Computed values

Si0.5Ge0.5(100)-(2×1), with one H on each dimer atom, band of the bend of GeH bonded to three Si (2 modes per cell) at the reacting site before the step Si-H* + Hf(NEtMe)4 → Si-Hf(NEtMe)3* + HNEtMe, 1.2 nm² cell by PBEsol (remark: not checked against measurements; one random arrangement of the alloy; rough, from few k-points) => total in-plane IR intensity per cell (both components added) 340 km/mol
SiH$_3$CH$_3$ adsorbate on a C54-type TiSi$_2$(111) slab with Si termination and 3.7 preadsorbed N(CH$_3$)$_2$ per nm², 1.36 nm² surface supercell by r2SCAN+rVV10//rev-vdW-DF2 (remark: the same calculation in rev-vdW-DF2 missed its lab check on clean surfaces) => adsorption energy E$_{ads}$ (negative = bound) -0.29 eV
otherwise H-saturated 4H-SiC(0001), reaction H(g) + NH2* → NH* + H2(g) (abstraction by a radical) at a surface Si atom, co-adsorbed H on an adjacent Si, slab supercell with 0.98 nm² surface area per side by transition-state theory on ωB97M-V//r2SCAN+rVV10 (remark: r2SCAN+rVV10 missed its lab check on barriers) => log10(rate/s⁻¹) per free site from the gas at 1 Torr, 1100 °C 2.2, log10(rate/s⁻¹) per free site from the gas at 1 Torr, 1350 °C 2.7, log10(rate/s⁻¹) per free site from the gas at 1 Torr, 1600 °C 3.0
reaction N2H4* → 2 NH2* on Ru(0001) precovered with 1.3 hfac per nm², 1.59 nm² cell, hfac: hexafluoroacetylacetonate by rev-vdW-DF2 (remark: this method missed its lab check on clean surfaces' barriers) => activation energy (E$_a$) relative to the adsorbed reactant state 0.62 eV, E$_a$ of the reverse step, with the products adsorbed apart as the reference 1.62 eV
Ta substituting for Al at the Σ3 (111)[1-10] symmetric tilt grain boundary in CsCl-type RuAl, 6.49 solute atoms per nm² by PBEsol + Landauer transport (remark: the same calculation in r2SCAN missed its lab check on pure metals' clean boundaries; the solute hardly binds there; the solute's site lies off the boundary plane; may not be converged) => excess specific resistance relative to the clean boundary 0.39 fΩ m², Sharvin-corrected specific resistance 1.89 fΩ m², mean electron reflectivity 72.3 %, Landauer G/A 0.3828 ×10¹⁵ S/m²
α-Al2O3 (R-3c), Ga on Al's site next to a vacancy of O, charge +1, spin 1/2, about C1 symmetry, nucleus: Ga with 5 O at 1.90 to 2.06 Å, part of the defect and with the most spin by HSE06 (remark: this charge is never the stable one) => ⁶⁹Ga quadrupolar coupling constant C$_Q$ 20.3 MHz, η 0.49, integrated spin magnetization in the atom's Voronoi volume 0.324 electrons, net s-electron spin within the atom's projector augmented-wave sphere 0.067 electrons, site-projected net spin of p character (PAW sphere) 0.080 electrons, d-orbital spin population in the atom's PAW sphere 0.017 electrons
α-cristobalite SiO$_2$(101) surface with a single-silanol density of 4.9 nm⁻², reaction O-WCl4* + H2 → O-WHCl3* + HCl (co-reactant's ligand exchange; following O-H* + WCl5 → O-WCl4* + HCl; the grafted W is bonded to one O and one OH of the surface), surface cell area 1.63 nm² by HSE06-D3(BJ)//r2SCAN+rVV10 with a ωB97M-V cluster correction (remark: not checked against measurements) => adsorption energy before reaction (negative if bound) -0.11 eV, ΔE$_{rxn}$ from the separated reactants to the separated products 0.83 eV, E(adsorbed products) − E(separated reactants), before desorption 0.58 eV, desorption energy E$_{des}$ (gaseous product) 0.25 eV
one N2 molecule on free-standing monolayer h-BN with a ten-atom hole (two fused rings) whose 8 rim atoms each carry one H, the relaxed defect's two sides differ, and one is called the upper by HSE06-D3(BJ) on r2SCAN+rVV10 geometries (remark: r2SCAN+rVV10 missed its lab check on the few such cases measured; partly strain, at r2SCAN+rVV10's lattice constant) => barrier to pass through the sheet from its deepest physisorption well 0.42 eV
rutile (titania), F$_\text{O}$-F$_\text{O}$, charge 0, spin 1, about C2 symmetry, nucleus: O with 3 Ti at 1.87 to 2.03 Å, 2.03 Å from the atom with the most spin, mean of 2 alike by DD-PBE0 on HSE06 geometries (remark: the sign means little, as η is near 1) => nuclear quadrupole coupling constant of ¹⁷O 1.18 MHz
initial complex formed by CoCl$_2$ and Si$_2$H$_6$ en route to Co(SiH$_3$)Cl and SiH$_3$Cl via gas-phase silylation, 2S + 1 = 4 by ωB97X-D3(BJ) => separation of the silicon and chlorine atoms between which the reaction forms a bond 3.36 angstrom, Mayer bond index of the Si-Cl bond that the reaction creates 0.04
non-crystalline In–Ga–Zn oxide with [In]:[Ga]:[Zn] = 2:3:1, Zn atom (bonded to 4 O; 3.18 Å from the defect) at interstitial H (charge -1; as H on metal; nearest metals In at 2.0 Å, In at 2.0 Å, Ga at 2.6 Å, Zn at 3.2 Å and In at 3.3 Å) by r2SCAN (remark: such values missed their lab check; a learned potential made the glass; usually not the lowest form at this charge) => electric quadrupole interaction constant C_Q(⁶⁷Zn) -21.6 MHz, quadrupole asymmetry parameter η 0.57
alpha-gallium(III) nitride, Li$_\text{Ga}$-F$_\text{i}$, μ$_{tot}$(q = +1) = 0 μB, μ$_{tot}$(q = 0) = 1 μB by r2SCAN (remark: the same atoms are lower as another defect; the spin is unsure; may be a broken-symmetry spin state; one charge would lose its carrier to a band; this method missed its lab check) => (+1/0) donor level above the valence band -0.05 eV, (+1/0) donor level below the conduction band 2.42 eV